First-principles data

| formula | symmetry | case | functional | remark | static dielectric constant |
|---|---|---|---|---|---|
| Mg2SnS4 | I-42m | - | SG4 | - | 7.4 |
| rhombohedral Cl6 Ge2 Li1 Na1 | R3, No. 146 | - | DFT-PBEsol | - | 8.8 |
| monoclinic Ga1 In1 Se2 Te2 Zn1 | C2, No. 5 | - | DFT-PBEsol | doubtful | 12.6 |
| rhombohedral Cu3 S1 Se3 V1 | R3m, No. 160 | - | DFT-PBEsol | - | 9.0 |
| rhombohedral Ge1 Hf1 O3 | R3m, No. 160 | - | DFT-PBEsol | - | 15.2 |
| LiSrH3 | Pm-3m | on the lattice of LiBaH3 | DFT-PBEsol | doubtful | 28.2 |
| orthorhombic F1 H1 La2 S2 | Ama2, No. 40 | - | DFT-PBEsol | - | 17.0 |
| cubic Ge5 N8 Sn1 | F-43m, No. 216 | - | DFT-PBEsol | - | 16.7 |